Simulation summary

Formula  Case  Theory  Remark  Result
bare TiN(100)  reaction MeSH → SMe* + H* (by S-H scission, with the H going to the surface's N; MeSH = methanethiol), 1.16 nm² cell, gas at 10 Pa  transition-state theory on r2SCAN+rVV10  this method missed its lab check on sticking probabilities; the product can fall back, so it assumes a further step that takes 1 s; with estimated vibrations  log10 of the net rate per site in s⁻¹ at 150 °C, ignoring competing reactions -3.6; log10 of the net rate per site in s⁻¹ at 250 °C, ignoring competing reactions -5.3; log10 of the net rate per site in s⁻¹ at 350 °C, ignoring competing reactions -6.5; log10 of the net rate per site in s⁻¹ at 450 °C, ignoring competing reactions -7.3
Ru(0001) (clean surface)  reaction [C4H9S]* + Ru(C6H6)(chd) → [C4H9S]Ru(C6H6)* + chd (Ru(C6H6)(chd) = (benzene)(1,3-cyclohexadiene)ruthenium) at a full inhibitor layer of butanethiol (bound by BuSH → C4H9S* + ½ H2; 5.7 per nm²), less one molecule per cell,, at a gas pressure of 10 Pa, in a 1.57 nm² simulation cell  transition-state theory on rev-vdW-DF2//r2SCAN+rVV10  not checked against measurements; from a constrained structure, not a true saddle; the final products' energy is unknown; with estimated vibrations  log10 of the net rate per site in s⁻¹ at 150 °C, ignoring competing reactions -42.3; log10 of the net rate per site in s⁻¹ at 250 °C, ignoring competing reactions -34.5; log10 of the net rate per site in s⁻¹ at 350 °C, ignoring competing reactions -29.1
a-SiO2 (4.1 OH/nm²)  reaction [C2H3O2]* + MoCl5 → Cl* + [C2H3O2]MoCl4 at a full inhibitor layer of acetic acid (bound by AcOH + OH* → C2H3O2* + H2O; 3.4 per nm²), less one molecule per cell,, at a gas pressure of 10 Pa, in a 1.45 nm² simulation cell  transition-state theory on rev-vdW-DF2//r2SCAN+rVV10  not checked against measurements; an unconfirmed saddle; one patch of a glass that a learned potential made; the slab has a lower form; with estimated vibrations  log10 of the net rate per site in s⁻¹ at 250 °C, ignoring competing reactions -7.4; log10 of the net rate per site in s⁻¹ at 400 °C, ignoring competing reactions -5.9; log10 of the net rate per site in s⁻¹ at 550 °C, ignoring competing reactions -5.0
amorphous Si3N4 with surface densities of 4.3 NH2 and 4.3 NH per nm²  reaction RuO4 → RuO4* (in which the surface's Si-N bond parts) at a full inhibitor layer of 2,2,6,6-tetramethyl-3,5-heptanedione (enol) (bound by Hthd + NH2* → C11H19O2* + NH3; 1.7 per nm²), at a gas pressure of 10 Pa, in a 1.16 nm² simulation cell  transition-state theory on HSE06-D3(BJ)//r2SCAN+rVV10  not checked against measurements; a structure isn't fully relaxed; from a constrained structure, not a true saddle; its edge-sharing tetrahedra may be unusually reactive; its electronic state is in doubt; one patch of a glass that a learned potential made; other bonds change too; the final products' energy is unknown; the slab has a lower form; with estimated vibrations  log10 of the net rate per site in s⁻¹ at 150 °C, ignoring competing reactions -25.7; log10 of the net rate per site in s⁻¹ at 250 °C, ignoring competing reactions -20.6; log10 of the net rate per site in s⁻¹ at 350 °C, ignoring competing reactions -17.1
W(110) (clean surface)  reaction Ta(NMe2)5 → Ta(NMe2)4* + NMe2* (Ta(NMe2)5 = pentakis(dimethylamido)tantalum) at a full inhibitor layer of (dimethylamino)trimethylsilane (bound by SiMe3(NMe2) → SiC5H14N* + ½ H2; 2.0 per nm²), less one molecule per cell,, at a gas pressure of 10 Pa, in a 1.48 nm² simulation cell  transition-state theory on r2SCAN+rVV10  not checked against measurements; a product has no bond to the surface, and might desorb; its electronic state is in doubt; the product can fall back, so it assumes a further step that takes 1 s; the top may be a constrained point on the way into the layer; with estimated vibrations  log10 of the net rate per site in s⁻¹ at 150 °C, ignoring competing reactions -5.4; log10 of the net rate per site in s⁻¹ at 250 °C, ignoring competing reactions -7.8; log10 of the net rate per site in s⁻¹ at 350 °C, ignoring competing reactions -9.4
amorphous HfO2 with 6.7 OH per nm²  reaction [C5H7O2]* + Ru(tmm)(CO)3 → [C5H7O2]Ru(tmm)(CO)2* + CO (Ru(tmm)(CO)3 = tricarbonyl(trimethylenemethane)ruthenium) at a full inhibitor layer of acetylacetone (enol) (bound by Hacac + OH* → C5H7O2* + H2O; 3.3 per nm²), 1.19 nm² cell, gas at 10 Pa  transition-state theory on optB88-vdW//r2SCAN+rVV10  not checked against measurements; one patch of a glass that a learned potential made; with estimated vibrations  log10 of the net rate per site in s⁻¹ at 150 °C, ignoring competing reactions -18.8; log10 of the net rate per site in s⁻¹ at 250 °C, ignoring competing reactions -15.3; log10 of the net rate per site in s⁻¹ at 350 °C, ignoring competing reactions -12.9
amorphous Al2O3 with 7.2 OH per nm²  reaction [C2H5S]* + Mo(CO)6 → [C2H5S]Mo(CO)5* + CO at a full inhibitor layer of ethanethiol (bound by EtSH + OH* → C2H5S* + H2O; 4.5 per nm²), 1.11 nm² cell, gas at 10 Pa  transition-state theory on ωB97M-V//r2SCAN+rVV10  not checked against measurements; one patch of a glass that a learned potential made; the slab has a lower form; with estimated vibrations  log10 of the net rate per site in s⁻¹ at 150 °C, ignoring competing reactions -8.4; log10 of the net rate per site in s⁻¹ at 250 °C, ignoring competing reactions -6.8; log10 of the net rate per site in s⁻¹ at 350 °C, ignoring competing reactions -5.6
a-TiO2 (4.1 OH/nm²)  reaction C4H10O3P* + H2 → BuPO3H2 + H* at a full inhibitor layer of butylphosphonic acid (bound by BuPO3H2 + OH* → PC4H10O3* + H2O; 3.4 per nm²), at a gas pressure of 10 Pa, in a 1.46 nm² simulation cell  transition-state theory on optB88-vdW//r2SCAN+rVV10  r2SCAN+rVV10 missed its lab check on layers' densities and losses; a lower path may exist; no saddle was found; one patch of a glass that a learned potential made; the loss may only thin the layer  log10 of the net rate per site in s⁻¹ at 150 °C, ignoring competing reactions -32.0; log10 of the net rate per site in s⁻¹ at 250 °C, ignoring competing reactions -23.8; log10 of the net rate per site in s⁻¹ at 350 °C, ignoring competing reactions -18.4; log10 of the net rate per site in s⁻¹ at 450 °C, ignoring competing reactions -14.4
a-Ta2O5 (4.7 OH/nm²)  reaction [C2H3O2]* + HfCl4 → Cl* + [C2H3O2]HfCl3* at a full inhibitor layer of acetic acid (bound by AcOH + OH* → C2H3O2* + H2O; 3.9 per nm²), less one molecule per cell,, at a gas pressure of 10 Pa, in a 1.27 nm² simulation cell  transition-state theory on ωB97M-V//r2SCAN+rVV10  not checked against measurements; from a constrained structure, not a true saddle; in the adsorbed product the ligand only bridges to the surface; one patch of a glass that a learned potential made; the product can fall back, so it assumes a further step that takes 1 s; the slab has a lower form; with estimated vibrations  log10 of the net rate per site in s⁻¹ at 150 °C, ignoring competing reactions -0.8; log10 of the net rate per site in s⁻¹ at 250 °C, ignoring competing reactions -0.6; log10 of the net rate per site in s⁻¹ at 350 °C, ignoring competing reactions -0.5
bare Cu(111)  reaction [I]* + HfCl4 → Cl* + [I]HfCl3 at a full inhibitor layer of iodoethane (bound by EtI → C2H5* + I*; 2.7 per nm²), 1.48 nm² cell, gas at 10 Pa  transition-state theory on r2SCAN+rVV10  not checked against measurements; from a constrained structure, not a true saddle; the products lie above the transition state; the top may be a constrained point on the way into the layer; with estimated vibrations  log10 of the net rate per site in s⁻¹ at 150 °C, ignoring competing reactions -7.3; log10 of the net rate per site in s⁻¹ at 250 °C, ignoring competing reactions -5.0; log10 of the net rate per site in s⁻¹ at 350 °C, ignoring competing reactions -3.5
clean Si0.5Ge0.5(100)-p(2×2) with buckled dimers  reaction PCl3 → PCl2* + Cl*, at a gas pressure of 10 Pa, in a 1.22 nm² simulation cell  transition-state theory on optB88-vdW//r2SCAN+rVV10  r2SCAN+rVV10 missed its lab check on sticking probabilities; an upper limit; no saddle was found; one random arrangement of the alloy  log10 of the net rate per site in s⁻¹ at 150 °C, ignoring competing reactions 4.3; log10 of the net rate per site in s⁻¹ at 250 °C, ignoring competing reactions 4.3; log10 of the net rate per site in s⁻¹ at 350 °C, ignoring competing reactions 4.3; log10 of the net rate per site in s⁻¹ at 450 °C, ignoring competing reactions 4.2
Mo(110) (clean surface)  reaction Ru(EtCp)2 → C14H17Ru* + H* (by C-H scission; Ru(EtCp)2 = bis(ethylcyclopentadienyl)ruthenium) at a full inhibitor layer of ethanol (bound by EtOH → C2H5O* + ½ H2; 5.9 per nm²), less one molecule per cell,, at a gas pressure of 10 Pa, in a 1.54 nm² simulation cell  transition-state theory on optB88-vdW//r2SCAN+rVV10  not checked against measurements; assumes that the H is carried off; the reference layer relaxed to a lower form; with estimated vibrations  log10 of the net rate per site in s⁻¹ at 150 °C, ignoring competing reactions -3.9; log10 of the net rate per site in s⁻¹ at 250 °C, ignoring competing reactions -3.5; log10 of the net rate per site in s⁻¹ at 350 °C, ignoring competing reactions -3.1